- Si: the Si(001) surface with 4 Ge added, structure 40b515: PBEsol energy from the start -1.95 eV